We ran HISS on Ir_{i} in baddeleyite-type HfO2 (net magnetization 0 μB (q = +1), 1 μB (q = 0)) (remark: one charge is never the lowest (negative U); such values missed their lab check) and found that its vertical optical ionization energy, electron to the conduction band, initial charge state 0 is 2.88 eV.